Calculated properties

Crystal & Symmetry & System & Theory & Mean outward NN displacement Δr around the defect [Å] & Maximum host-atom displacement [Å] \\
\hline
HfTiN$_2$ & P2/m, No. 10 & neutral N vacancy (site 1 of 4), 24-atom cell & PBE & 0.069 & 0.151 \\